DFT results

crystal, space group, system, theory, remark, result
Nb2CSe2, R-3m, keeping the Nb2CS2 lattice, BEEF-vdW, -, electronic density of states near the Fermi level (within about 0.2 eV) 0.242 states/eV per atom
MgRu2CoC, P4/mmm, -, rev-vdW-DF2, -, electronic density of states near the Fermi level (within about 0.2 eV) 0.974 states/eV per atom
La2Co2Pb, R-3m, -, r2SCAN+rVV10, -, electronic density of states near the Fermi level (within about 0.2 eV) 1.024 states/eV per atom
Y2Zr2Se3S3, Pm, -, DFT (r2SCAN), doubtful, electronic density of states near the Fermi level (within about 0.2 eV) 0.267 states/eV per atom
V2TiSi2C5, P3m1, +1% biaxial strain in the (0001) plane, DFT-PBEsol, "doubtful: the average over energy may be far from the value at the Fermi level itself, and can even change the other way", electronic density of states near the Fermi level (within about 0.2 eV) 0.472 states/eV per atom
TaIr2, P6422, -, rev-vdW-DF2, -, electronic density of states near the Fermi level (within about 0.2 eV) 0.955 states/eV per atom
TaMnNi2, I4/mmm, keeping the TaMnPt2 lattice, DFT-PBEsol, -, electronic density of states near the Fermi level (within about 0.2 eV) 0.853 states/eV per atom; average Fermi velocity 3.291 10⁵ m/s; spin polarization near the Fermi level -52.96 %; max. atomic spin moment ms 2.797 μB; spin-orbit-induced magnetic anisotropy energy (positive for an easy axis) -0.954 meV atom⁻¹; E_MCA/V (easy axis positive) -10.40 MJ/m³
ZrSeTe, C2/m, uniaxial strain ε = +0.8% along [010], vdW-DF-cx, -, electronic density of states near the Fermi level (within about 0.2 eV) 0.122 states/eV per atom